Q: What does LDA give for the (101) facet of Nb4VIr5 (space group P4/mmm) (t_film = 11.2 Å) (remark: doubtful: it includes the strain energy of another functional's geometry)?
A: The surface energy is 3.4 J/m2.

Q: What does HSE06 give for the (110) facet of LaRhAl2 (space group Cmcm) (t_film = 11.8 Å)?
A: The work function is 4.3 eV.